Within r2SCAN+rVV10//rev-vdW-DF2, ring-opening reaction of cyclo[C(CH3)(O)CHCHCHCH]* to adsorbed CH3C(O)CHCHCHCH over Ru(0001) (remark: not checked against measurements) is found to have a ΔE of reaction with adsorbates at infinite separation of -0.69 eV.
the elementary step MoNF5* → MoF5* + N* over Mo/N-terminated β-Mo2N(001) was studied in rev-vdW-DF2 (remark: this method puts whole depositions too far uphill), where its ΔE of reaction with adsorbates at infinite separation equals -1.45 eV.
Within RPBE//r2SCAN+rVV10, the reaction SiMe3(OMe) → SiMe3* + OMe* (SiMe3(OMe) = methoxytrimethylsilane) on bare tungsten(110) (surface cell area 1.13 nm²) (remark: not checked against measurements) is found to have an adsorbed-product state energy with respect to the isolated reactants (with annealing of the surface) of -0.18 eV.
scission of PtF3* into PtF2* and F* on the (011) face of PtSi terminated by Si (axes b < a < c) was studied in optB88-vdW//rev-vdW-DF2 (remark: this method puts whole depositions too far uphill), where its ΔE of reaction with adsorbates at infinite separation equals -1.16 eV.
Within rev-vdW-DF2, CH3C(C)(CH3)NH2* dissociation into CH3C(CH3)NH2* and C* on Rh(111) (remark: not checked against measurements) is found to have a ΔE of reaction with adsorbates at infinite separation of 0.31 eV.
The reaction O-H* + Hf(OiPr)4 → O-Hf(OiPr)3* + iPrOH (Hf(OiPr)4 = tetraisopropoxohafnium) at a full inhibitor layer of acetic acid (bound by AcOH + OH* → C2H3O2* + H2O; 3.4 per nm²) on OH-terminated amorphous SiO2 (4.1 OH nm⁻²) (surface cell area 1.45 nm²) was studied in HSE06-D3(BJ)//r2SCAN+rVV10 (remark: not checked against measurements; one patch of a glass that a learned potential made; the slab has a lower form), where its reaction energy with the products still adsorbed, referenced to the separated reactants equals -0.98 eV.
Within rev-vdW-DF2//r2SCAN+rVV10, the reaction O-H* + RuCpEt(CO)2 → O-Ru(C5H5)(CO)2* + C2H6 (RuCpEt(CO)2 = dicarbonyl(cyclopentadienyl)(ethyl)ruthenium) on OH-terminated amorphous TiO2 (4.1 OH nm⁻²) (surface cell area 1.46 nm²) (remark: not checked against measurements; one patch of a glass that a learned potential made) is found to have a reaction energy with the products still adsorbed, referenced to the separated reactants of -1.27 eV, a net reaction energy with reactants and products at infinite separation of -1.00 eV and a desorption energy of the gaseous by-product of 0.26 eV.
The reaction Si2Cl6 → Si(SiCl3)Cl2* + Cl* on bare Cu(111) (0.88 nm² cell) was studied in optB88-vdW//r2SCAN+rVV10 (remark: not checked against measurements), where its adsorbed-product state energy with respect to the isolated reactants (with annealing of the surface) equals -1.52 eV.
Within rev-vdW-DF2, the reaction CCH2CH2C* + O* → CCH2CHC* + OH* on Ir(111) (remark: not checked against measurements) is found to have a ΔE of reaction with adsorbates at infinite separation of 0.54 eV.
Within PBE0-D3(BJ) on r2SCAN+rVV10 geometries, the reaction Si-CH3 + NH3 → Si-NH2 + CH4 of one molecule with one Si-CH3 bond in low-k organosilicate glass (SiCOH) with a 2:3 CH3:Si ratio (Si27C18O45H54 supercell) (avg. over 3 typical bond sites) (remark: the same calculation in r2SCAN+rVV10 missed its lab check on reaction energies; the glass is a bond-switching model) is found to have a reaction energy (relative to the gas-phase molecule and pristine glass, by-product in the gas phase, negative if exothermic) of -0.67 eV.
SiI(a) → I(a) + Si(a) on the (110) face of molybdenum precovered with silicon at 16.9 atoms/nm² (supercell area of 1.12 nm²) was studied in r2SCAN+rVV10//rev-vdW-DF2 (remark: not checked against measurements; the surface itself rearranges), where its ΔE of reaction with adsorbates at infinite separation equals 0.12 eV.
Within rev-vdW-DF2, the splitting of cyclo[CH(SiH)CHCHCHCH] into cyclo[CH(Si)CHCHCHCH] and atomic hydrogen on silicon-terminated tetragonal MoSi2(112) (all species adsorbed) (remark: not checked against measurements; the surface itself rearranges) is found to have a ΔE of reaction with adsorbates at infinite separation of -0.13 eV.